Ga₂AlNAs₂(010) surface (space group Imm2), d_slab = 3.8 Å | HSE06 hybrid DFT | VBM depth below vacuum: 4.97 eV